With r2SCAN+rVV10 on rev-vdW-DF2 geometries, we obtain for an ordered monolayer of the thiol C6H6S (R-SH → RS* + H*, R = phenyl, H* on a surface anion) on uncoated rutile-phase TiO2(110) (remark: not checked against measurements; sensitive to the slab's thickness; a small difference, which magnifies errors; at one density or more, protons moved, so the layer isn't quite the equation's product) a ΔE_rxn per additional molecule for a coverage change from 2.61 to 3.49 nm⁻² (exothermic if negative) of -0.9 eV.

Calculations on W(Si) in 3C-SiC (3C polytype, charge +1, spin 1/2, about D2d symmetry, nucleus: C with 4 Si at 1.88 to 1.89 Å, 3.63 Å from the atom with the most spin, mean of 4 alike) with PBEsol on HSE06 geometries (remark: not a gapped ground state in this method) yield a carbon-13 contact hyperfine coupling of 0.16 MHz, a ¹³C anisotropic hyperfine parameter b (A∥ = a + 2b) of 0.20 MHz and a net spin within the atom's Voronoi cell of 0.001 electrons.

Calculations on cubic ZnS (F-43m) with Cl on 3.12% of the S sites (8.0×10²⁰ cm⁻³) (periodic array of neutral dopants, at the undoped r2SCAN lattice, no spin-orbit coupling) with DFT (r2SCAN) (remark: not checked against measurements) yield a zone-folding-corrected Fermi velocity ratio vF(doped)/vF(undoped band) of 0.97, an unfolded spectral weight at the Fermi wave vector kF of 93 %, a Cl-derived fraction of the band at the Fermi level EF of 3.2 % and a site-projected band weight at the Fermi surface (replaced atom, before doping) of 1.7 %.

With HSE06-D3//r2SCAN+rVV10, we obtain for acetic acid adsorbed on bare Si(111), with adatoms and rest atoms (2×2) (coverage 0.65 per nm², reacted: 1 of its O on 1 Si, 1 of its C on 1 Si, inserted into a surface bond, and in the surface 1 Si-Si bond opened) (remark: the same calculation in r2SCAN+rVV10 missed its lab check; other products may be lower) a reactive adsorption energy from the gas (negative if exothermic) of -1.51 eV.

Calculations on the N(O)-V(Mg) complex in rock-salt MgO (charge +1, Cs symmetry, atom: the defect's N, with 1 O and 1 Mg as neighbours) with DFT (r2SCAN) yield an O-N-Mg angle of 72 degrees.

With RPBE on r2SCAN+rVV10 geometries, we obtain for one Sr atom on free-standing graphene bearing a double vacancy with 4 rim substitutions alternating between N and O (remark: not checked against measurements; leaving the opening costs more) a penetration barrier through the sheet from the landing site of 1.49 eV.

With RPBE//rev-vdW-DF2, we obtain for the reaction CH3Br* → CH3* + Br* on Mo/Si-terminated tetragonal MoSi2(110) (remark: not checked against measurements) a reaction energy at infinite separation of the adsorbed species of -0.95 eV.

Calculations on solid V(NMe2)4 (molecular crystal, space group P-1, 4 formula units per primitive cell) with PBE0-D4//rev-vdW-DF2 (remark: the same calculation in rev-vdW-DF2 missed its lab check on differences between like compounds; melting and decomposition are ignored; this method overstates metal-organics' vapor pressures, on average over tenfold) yield a common logarithm of the equilibrium vapor pressure in Pa at -25 °C of 1.7 and a common logarithm of the equilibrium vapor pressure in Pa at 75 °C of 5.9.

Calculations on PtAl2 (Fm-3m) (fluorite-type structure, in uniaxial strain normal to (100), lateral lattice held) with RPBE (remark: past the first instability in r2SCAN) yield a true stress σ at a tensile strain of 45% of 26.7 GPa, a true stress σ at a tensile strain of 48% of 26.5 GPa, a true stress σ at a tensile strain of 51% of 26.2 GPa and a true stress σ at a tensile strain of 54% of 25.9 GPa.

With r2SCAN ΔSCF on r2SCAN+rVV10 geometries, we obtain for a surface Cu atom (bonded to H and 9 Cu, and to B of the adsorbate; 0.1 Å above the adsorbate-free surface's top heavy atom) beside the adsorbed product of the step BH3 → BH2* + H* on clean Cu(111) (surface coverage 1.14 nm⁻²) (remark: its lab check passed, but had no case like this; the product may have lower forms) a binding energy of the Cu 2p3/2 photoemission line (zero at the Fermi level, calibrated using one measured line) of 933.01 eV, a Cu 2p3/2 chemical shift referenced to the substrate's own Cu 2p3/2 line of 0.21 eV, a Cu 2p3/2 initial-state shift vs. the substrate line of 0.45 eV and a final-state contribution to the Cu 2p3/2 core-level shift relative to the substrate peak of -0.24 eV.

Calculations on the Y(Al)-O(i) complex in alpha-Al2O3 (No. 167) (lowest-energy structure taken separately for each charge) with hybrid DFT (HSE06) (remark: the supercell may bias an open shell's anisotropy; not checked against measurements) yield an E_f(strained) − E_f(unstrained) for q = +1 at EF = E_VBM, hydrostatic ΔV/V0 = -1.5% of 533 meV, an E_f(strained) − E_f(unstrained) for q = +1 at EF = E_VBM, hydrostatic ΔV/V0 = +1.5% of -521 meV, an E_form(ε_biax = -2%) − E_form(ε_biax = 0), (001) plane, q = +1, EF = EV of 1419 meV, an E_form(ε_biax = +2%) − E_form(ε_biax = 0), (001) plane, q = +1, EF = EV of -1140 meV, a ΔE_form (-1% strain, uniaxial stress ∥ [100], q = +1, EF at VBM, most stable orientation) of 192 meV and a ΔE_form (+1% strain, uniaxial stress ∥ [100], q = +1, EF at VBM, most stable orientation) of -239 meV.

Calculations on the metathesis reaction RuF5 + Al(CH3)2Cl → RuClF4 + Al(CH3)2F in the gas phase with collision theory for hard spheres 5 Å across (remark: not checked against measurements; no saddle was found, and the real rate may be far lower; one step's saddle wasn't found in DFT; the pair may be trapped as a complex) yield a log10 of the upper-bound bimolecular rate constant in cm³/(molecule·s) at 100 °C (high-pressure limit) of -9.6, a log10 of the upper-bound bimolecular rate constant in cm³/(molecule·s) at 200 °C (high-pressure limit) of -9.5, a log10 of the upper-bound bimolecular rate constant in cm³/(molecule·s) at 300 °C (high-pressure limit) of -9.5 and a log10 of the upper-bound bimolecular rate constant in cm³/(molecule·s) at 400 °C (high-pressure limit) of -9.4.

With HSE06 ΔSCF on r2SCAN+rVV10 geometries, we obtain for an N atom (bonded to H and 2 Si, and to Si of the surface) of intact adsorbed SiMe3(NHSiMe3) on bare Si0.5Ge0.5(100), with buckled dimers (p(2×2)) (coverage 0.82 per nm²) (remark: not checked against measurements; one random arrangement of the alloy) a N 1s CLS vs. N bonded to H and 2 Si in gas-phase SiMe3(NHSiMe3) of 1.37 eV.

Calculations on hydrolytic Mo–N bond cleavage with H3O⁺ in acidic aqueous solution (oxidised molybdenum nitride surface modelled as a MoO2(OH)-NHMoO2OH cluster) (1 M etchant, +3 explicit H2O, hydrolytic cleavage) with LC-ωPBE-D3(BJ)/SMD//B3LYP-D4 (remark: this method missed its lab check; the metal has fewer neighbors than in many solids, so may react far more easily than its film; the metal may hold too few waters; ωB97M-V's barriers on metals are below measured ones; forms with a further bridge, which can be much lower, were left out) yield a free energy of activation ΔG_act (25 °C, max. rise from reactants or any prior minimum) of 36.1 kJ/mol and a log10 of the Eyring rate constant per bond (s⁻¹) at 25 °C and 1 M etchant of 6.5.

Calculations on the reaction Ga-O-H* + SiCl4 → Ga-O-SiCl3* + HCl (next cycle's ligand exchange; following O-H* + GaMe3 → O-GaMe2* + CH4 and then O-GaMe2* + H2O → O-GaMe(OH)* + CH4 and then O-GaMe(OH)* + H2O → O-Ga(OH)2* + CH4; the grafted Ga is bonded to one O and one OH of the surface) on α-cristobalite SiO2(101) with 4.9 single silanols per nm² (1.63 nm² cell) with r2SCAN+rVV10 (remark: this method missed its lab check on barriers; a lower path may exist; the saddle covers only part of the step; the starting surface has a lower form) yield an Ea (from the adsorbed state) of 0.42 eV, a TS energy relative to isolated reactants of -0.08 eV, a reverse activation energy relative to the adsorbed products of 0.92 eV and an effective activation barrier E_eff (maximum height of any state above any preceding state, desorption included) of 0.42 eV.

With r2SCAN on r2SCAN+rVV10 geometries, we obtain for intact adsorbed CoCp(CO)2 on clean β-Si3N4(0001) slab (surface coverage 0.67 nm⁻²) (remark: the surface is metastable, as it has a lower form) an adsorbate-induced VL shift vs. the surface before adsorption of -0.60 eV.

Calculations on the band of the bend of CH bonded to two C and two Ru (one mode per cell) at the reacting site after the step RuCp2 → C10H9Ru* + H* (RuCp2 dissociates at a C-H bond of a ring) on Ru(0001)-(2×2)-O (hcp hollow, 1/4 ML) (A_cell = 1.0 nm²) with r2SCAN+rVV10 (remark: not checked against measurements; the product may have lower forms) yield an IIR per cell (E ⊥ surface) of 7.8 km/mol.

Calculations on diffusion of interstitial P in hexagonal Ti (No. 194) ([001] direction, where diffusivity is lowest) with RPBE + harmonic transition-state theory on rescaled r2SCAN geometries and vibrations (remark: not checked against measurements; most of the impurity would be trapped at vacancies, so a measured diffusivity would be lower; reaching this path from the most stable site may cost more) yield a log10 of the diffusion coefficient in m²/s at 100 °C of -20.3, a log10 of the diffusion coefficient in m²/s at 400 °C of -13.6, a log10 of the diffusion coefficient in m²/s at 800 °C of -10.5, an activation energy for diffusion from the Arrhenius slope at 400 °C of 1.11 eV and a log10 D0 (D0 in m²/s, T = 400 °C) of -5.3.

With rev-vdW-DF2, we obtain for Ni(PF3)3* → Ni(PF3)2* + PF3* on Al-terminated NiAl(100) (remark: this method puts whole depositions too far uphill) a reaction energy at infinite separation of the adsorbed species of -2.35 eV.

Calculations on GaN(10-10) with one NH2 on each top Ga and one H on each top N, after adsorption of 6.1 HF per nm² (A = 0.99 nm² per surface cell) with rev-vdW-DF2//r2SCAN+rVV10 yield a modification-induced vacuum level shift, measured against the potential deep inside the slab of 0.26 eV.

With DFT (r2SCAN), we obtain for an In atom (bonded to 5 O at 2.10 to 2.17 Å) in amorphous In-Ga-Zn oxide (In:Ga:Zn = 1:3:6) (defect-free, quenched sample 6) (remark: such values missed their lab check, which had only other elements; a learned potential made the glass) a ¹¹⁵In quadrupolar coupling constant C_Q of 150 MHz and an electric field gradient asymmetry parameter of 0.72.

Calculations on Sn-O cleavage by aqueous HO2⁻ (O-O bond preserved) in a Sn(OH)3-OSn(OH)3 cluster representing SnO2 (3 additional explicit H₂O, etchant at 1 mol L⁻¹, path starting with binding of the new group at the metal center) with r2SCAN-D4/SMD//B3LYP-D4 (remark: this method missed its lab check; the change with temperature is unreliable; rough, as its top isn't a saddle; the metal has fewer neighbors than in many solids, so may react far more easily than its film; the metal may hold too few waters; ωB97M-V's barriers on metals are below measured ones; forms with a further bridge, which can be much lower, were left out) yield a log10 of the Eyring rate constant per bond (s⁻¹) at 80 °C and 1 M etchant of 6.3.

With HSE06 + transition-state theory with a kT/h prefactor, we obtain for a regular Si-N bond near the interface of nitrided SiO2 on Si0.75Ge0.25(110) strained to Si (0.2 Å into the amorphous SiO2 from interface 1, total charge 0, reaction: Si-N + H2 → Si-H + H-N) (remark: one path at one site in one model; may include a change elsewhere in the stack; not checked against measurements) a log₁₀ of the forward reaction rate (s⁻¹) including zero-point energy at 125 °C of -0.2, a log₁₀ of the forward reaction rate (s⁻¹) including zero-point energy at 400 °C of 5.4, a common logarithm of the zero-point-corrected back-reaction rate in s⁻¹ at 125 °C of -9.6 and a common logarithm of the zero-point-corrected back-reaction rate in s⁻¹ at 400 °C of -0.2.

With HSE06 on r2SCAN geometries, we obtain for an O atom (bonded to 3 In and 1 Ga; 2.76 Å from the defect) at an O vacancy (charge 0; the missing O was bonded to 3 In; nearest metals In at 1.6 Å, In at 1.9 Å, In at 2.3 Å, In at 3.3 Å and In at 3.5 Å) in amorphous In-Ga oxide (In:Ga = 2:1) (remark: such values missed their lab check; a learned potential made the glass) a C_Q(¹⁷O) of -2.53 MHz.